GaN, nearest-neighbor Mn_Ga–O_N pair, charge 0, spin 5/2, about Cs symmetry, nucleus: Ga with 4 N at 1.91 to 1.97 Å, 3.19 Å from the atom with the most spin, mean of 2 alike; r2SCAN on HSE06 geometries (remark: the isotropic part lacks core polarization; in a test radical the isotropic part was over 25% off the all-electron value); isotropic ⁶⁹Ga hyperfine coupling a: 11.4 MHz; axial ⁶⁹Ga hyperfine coupling b (A∥ = a + 2b): 0.68 MHz